{"compound": "a-InGaZnO (In:Ga:Zn = 4:1:1)", "system": "H atom (neighbours Ga at 1.72 Å (which has 2 O), In at 2.07 Å (5 O), In at 2.34 Å (5 O); nearest O at 2.58 and 2.86 Å) at an O vacancy holding one H (charge 0; as H on metal; the missing O was bonded to 3 In; nearest metals Ga at 2.0 Å, In at 2.3 Å, In at 2.3 Å, In at 2.6 Å and In at 3.7 Å)", "method": "LAK on r2SCAN geometries", "remark": "a learned potential made the glass; the structure isn't a minimum in HSE06; it may ionize in a larger cell; this form is never the stable one in HSE06", "s-like net spin within the atom's PAW radius [electrons]": 0.022}
{"compound": "clean (111) surface of copper", "system": "surface Cu atom (bonded to 9 Cu, and to N of the adsorbate; 0.2 Å above the adsorbate-free surface's top heavy atom) beside intact adsorbed (3-aminopropyl)triethoxysilane, adsorption density 0.67 nm⁻²", "method": "PBEsol ΔSCF on r2SCAN+rVV10 geometries", "remark": "its lab check passed, but had no case like this", "binding energy of the Cu 2p3/2 photoemission line (zero at the Fermi level, calibrated using one measured line) [eV]": 932.53, "Cu 2p3/2 chemical shift referenced to the substrate's own Cu 2p3/2 line [eV]": -0.28}
{"compound": "interstitial F in amorphous InGaZnO4 (cooled at 270 K/ps)", "system": "at a site where it rests at charge -1 as a fluoride ion, with F bonded to In at 2.09 Å, In at 2.26 Å, Fermi level at the conduction band minimum, against ½F2", "method": "HISS", "remark": "a learned potential made the glass; not checked against measurements; one site in one model", "charged-state formation energy (q = -1) [eV]": -4.25}
{"compound": "sapphire (aluminum oxide)", "system": "N replacing O paired with Ca replacing Al (N_O–Ca_Al), charge -1, spin 1/2, about C1 symmetry, nucleus: Al with 5 O at 1.88 to 1.97 Å and 1 N at 1.96 Å, 1.96 Å from the atom with the most spin", "method": "r2SCAN on HSE06 geometries", "remark": "the isotropic part lacks core polarization", "²⁷Al isotropic hyperfine coupling constant [MHz]": -22.4, "axial part b of the aluminum-27 hyperfine interaction (A∥ = A_iso + 2b) [MHz]": 0.91}
{"compound": "HCl* → Cl* + H* bond scission on Si-terminated NiSi2 (111) pre-covered with 10.4 Si nm⁻²", "system": "in-plane cell area 1.15 nm²", "method": "harmonic transition-state theory on RPBE//rev-vdW-DF2", "decadic logarithm of the forward rate coefficient in s⁻¹ at 200 °C": 11.2, "decadic logarithm of the forward rate coefficient in s⁻¹ at 300 °C": 11.4, "decadic logarithm of the forward rate coefficient in s⁻¹ at 400 °C": 11.6, "log10(k_rev/s⁻¹) at 300 °C, per site at unit coverages": -2.1, "log10 of the probability of reaction per surface impingement from the gas at 300 °C": -2.7}
{"compound": "gaseous Sn(OH)", "system": "name: hydroxotin", "method": "binary-encounter-Bethe (BEB) theory on G0W0 levels//ωB97X-D3(BJ)", "remark": "not checked against measurements", "electron-impact TICS at 8 eV [Å²]": 0.331, "electron-impact TICS at 10 eV [Å²]": 0.873, "electron-impact TICS at 12 eV [Å²]": 1.45, "electron-impact TICS at 15 eV [Å²]": 2.49, "electron-impact TICS at 20 eV [Å²]": 3.96, "electron-impact TICS at 30 eV [Å²]": 5.63}
{"compound": "a-InGaZnO (In:Ga:Zn = 10:1:1)", "system": "O atom (bonded to 2 In and 2 Zn at 2.02 to 2.26 Å), melt-quench model no. 6, without defects", "method": "HSE06 on r2SCAN geometries", "remark": "such values missed their lab check; a learned potential made the glass; the sign means little, as η is near 1", "¹⁷O quadrupolar coupling constant C_Q [MHz]": 2.24}
{"compound": "amorphous In-Ga oxide (In:Ga = 3:1)", "system": "Ga atom (bonded to 5 O; 3.46 Å from the defect) at an O vacancy with one H 3.2 Å away (charge -1; as H on metal; the missing O was bonded to 4 In; the metals nearest to the vacant site are In at 1.8 Å, In at 1.8 Å, In at 2.4 Å, In at 3.8 Å and In at 3.8 Å)", "method": "r2SCAN", "remark": "such values missed their lab check; a learned potential made the glass; metals trap two of the electrons, and in HSE06 such forms are almost never as stable as charge +1", "nuclear quadrupole coupling constant C_Q of ⁷¹Ga [MHz]": 20.2, "asymmetry parameter η of the electric field gradient tensor": 0.31}
{"compound": "Ga2O3 in the amorphous phase", "system": "Ga atom (bonded to 4 O at 1.81 to 1.95 Å), melt-quench model no. 5, without defects", "method": "r2SCAN", "remark": "such values missed their lab check; a learned potential made the glass", "nuclear quadrupole coupling constant C_Q of ⁷¹Ga [MHz]": -23.5, "asymmetry parameter η of the electric field gradient tensor": 0.66}
{"compound": "4H-SiC(0001) passivated with one OH group per surface silicon", "system": "band of the bend of OH bonded to Si (3 modes per cell) at the reacting site before the step O-H* + SiMe3(NMe2) → O-SiMe3* + HNMe2, in-plane cell area of 1.0 nm²", "method": "r2SCAN+rVV10", "remark": "not checked against measurements; an idealized termination", "infrared intensity per cell for polarization perpendicular to the surface [km/mol]": 95}
{"compound": "α-cristobalite SiO2(101) with OSiMe3 and OH coverages of 2.4 and 2.4 nm⁻²", "system": "Mo atom (in a molecule with no bond to the surface; bonded to 4 N) of intact adsorbed Mo(NtBu)2(NMe2)2, adsorption density 0.61 nm⁻²", "method": "r2SCAN on r2SCAN+rVV10 geometries", "remark": "one of several forms of this termination", "Bader atomic charge q(Mo) in the electronic ground state [e]": 2.22, "final-state partial charge on Mo from Bader analysis, including the charge of the core hole [e]": 1.87, "adsorbate Bader electron gain in the core-hole state (overstates charge transfer)": 0.06}
{"compound": "Zn on one N site 2.4 Å below the N-terminated ε-TaN(10-11) surface", "method": "r2SCAN+rVV10 on rescaled rev-vdW-DF2 geometries", "remark": "the same calculation in rev-vdW-DF2 missed its lab check on pure metals", "E_sub(Zn_N), references solid Zn and gaseous NH3 − 3/2 H2 [eV]": 6.69, "E_segr from a like site at 4.8 Å depth to this site (negative if exothermic) [eV]": -1.05}
{"compound": "(001)-oriented anatase TiO2 after surface hydroxylation (4.7 × 10¹⁴ terminal OH groups/cm²)", "system": "surface Ti atom (bonded to 5 O, and to O of the adsorbate; 1.5 Å below the adsorbate-free surface's top heavy atom) beside the adsorbed product of the step O-H* + Ti(OMe)4 → O-Ti(OMe)3* + MeOH, adsorption density 0.78 nm⁻²", "method": "r2SCAN on r2SCAN+rVV10 geometries", "remark": "the real surface's full reconstruction is left out; the product may have lower forms", "Bader atomic charge q(Ti) in the electronic ground state [e]": 2.34, "final-state partial charge on Ti from Bader analysis, including the charge of the core hole [e]": 2.12}
{"compound": "wurtzite gallium(III) nitride", "system": "Mn replacing Ga paired with In replacing Ga (Mn_Ga–In_Ga), charge 0, spin 2, about Cs symmetry, nucleus: In with 4 N at 2.10 to 2.14 Å, part of the defect, 3.18 Å from the atom with the most spin", "method": "HSE06", "remark": "the isotropic part lacks core polarization", "isotropic hyperfine coupling constant a_iso for ¹¹⁵In [MHz]": 19.4, "axial component of the ¹¹⁵In hyperfine tensor, (A∥ − a_iso)/2 [MHz]": 0.60}
{"compound": "transition state of the gas-phase abstraction Sc(N(CH3)2)3 + CH3 → Sc(CH3NCH2)(N(CH3)2)2 + CH4", "system": "along the doublet reaction coordinate", "method": "ωB97X-D3(BJ)", "interatomic distance R(C-H) of the cleaving bond [Å]": 1.25, "Mayer bond order of the scissile carbon–hydrogen bond": 0.62, "interatomic distance R(C-H) of the incipient bond [Å]": 1.72, "Mayer bond order (MBO) of the C–H bond being formed": 0.25}
{"compound": "SnCuCa", "space_group": "Imm2", "system": "r2SCAN-relaxed structure, a < c < b", "method": "HSE06", "ballistic conductance per unit area across the (111) plane [×10¹⁵ S/m²]": 0.340}
{"compound": "neutral Si–Ge bond hydrolysis in SiH2(GeH3)–GeH3 (SiGe cluster model) in water", "system": "direct reaction in pure water with 4 more waters included explicitly, no intermediate adduct", "method": "ωB97M-V/C-PCM//B3LYP-D4", "remark": "this method missed its lab check; the change with temperature is unreliable; ωB97M-V's barriers for Ge and SiGe are far above those from measured etch rates", "log10 k (Eyring, per bond, k in s⁻¹, 80 °C, pure water)": -8.0, "log10 k (Eyring, per bond, k in s⁻¹, 160 °C, pure water)": -5.9}
{"compound": "hydroxylated monoclinic HfO2(-111), with 2.3 terminal OH and 2.3 bridging OH per nm²", "system": "Br atom (bonded to Si, and to 2 Hf of the surface) of intact adsorbed SiBr4, coverage 0.76 per nm²", "method": "PBEsol ΔSCF on r2SCAN+rVV10 geometries", "remark": "not checked against measurements; partly dissociated, with a bond stretched by over 18%; at best metastable, as a reacted form is lower", "Br 3d5/2 binding energy shift relative to Br bonded to Si in gas-phase SiBr4 [eV]": -2.77}
{"compound": "niobium disilicide (NbSi2)", "space_group": "P6_222", "system": "free-standing 0.79 nm thick (10-10) film, atomic layers: 11, termination: Si on both faces, as-cut spacing to next Si layer: 0.66 Å", "method": "RPBE on rescaled r2SCAN geometries", "remark": "not checked against measurements", "formation energy per atom relative to the bulk compound at 0 K (chemical potential of excess atoms taken from silicon in the diamond structure) [eV per atom]": 0.406, "surface energy per nominal area at 0 K (excess atoms referenced to diamond-cubic Si) [J/m²]": 1.72}
{"compound": "solid V(C11H16N)2 (C11H16N has SMILES CN1CCC(c2ccc[cH-]2)CC1)", "system": "P-1 phase, molecular solid, 2 formula units in each primitive cell", "method": "rev-vdW-DF2", "average V–C bond length [Å]": 2.266, "shortest H···H contact between neighboring molecules [Å]": 1.98, "shortest intermolecular N···H distance [Å]": 2.57, "shortest intermolecular C···H distance [Å]": 2.73, "shortest intermolecular V···C distance [Å]": 4.24}
{"compound": "interstitial H in non-crystalline In-Ge oxide of metal ratio In:Ge = 5:1", "system": "Δμ = 0 relative to ½H2, E_F = CBM, sample 5 with 155 atoms", "method": "HSE06", "remark": "a learned potential made the glass; not checked against measurements; includes a lasting rearrangement of the glass", "ΔE_f of OH adjacent to two trapped electrons at its lowest-energy site (q = -1) [eV]": 0.02}
{"compound": "H_i in a-In-Ga-Sn-O (In:Ga:Sn = 1:1:1)", "method": "r2SCAN", "remark": "a learned potential made the glass; not checked against measurements; the RPA puts such levels lower in energy; some of its traps are shallow in r2SCAN, and may ionise in a larger cell", "std. dev. of the charge-state transition level ε(+1/-1) over sites [eV]": 0.21, "standard deviation over sites of the transition level ε(+1/-1), including any exothermic hop at each charge [eV]": 0.21}
{"compound": "amorphous In-Ga-Zn oxide (In:Ga:Zn = 2:2:1)", "system": "In atom (bonded to 5 O; 2.98 Å from the defect) at interstitial H (charge +1; as a hydroxyl; nearest metals In at 2.7 Å, Zn at 2.9 Å, In at 3.0 Å, Zn at 3.0 Å and In at 3.0 Å)", "method": "r2SCAN", "remark": "not checked against measurements; a learned potential made the glass; includes a lasting rearrangement of the glass; without the cell's charged background, about 0.2 eV higher per unit of positive charge; with the core hole its sign may differ", "In 1s binding energy shift in the initial-state approximation, relative to the In mean in the pristine film [eV]": -0.06, "In 1s binding energy shift without final-state effects, relative to the same atom in the absence of the defect [eV]": -0.01}
{"compound": "Ru(0001), with a quarter layer of O in hcp hollows (2×2)", "system": "C atom (bonded to 3 H and O) of intact adsorbed Hf(MeCp)2Me(OMe), coverage 0.57 per nm²", "method": "r2SCAN+rVV10", "remark": "at best metastable, as a reacted form is lower", "shortest C–H bond [Å]": 1.09, "distance from C to its farthest bonded H neighbor [Å]": 1.10, "C–O bond length [Å]": 1.41, "vertical position with respect to the top non-H surface atom prior to adsorption [Å]": 1.9}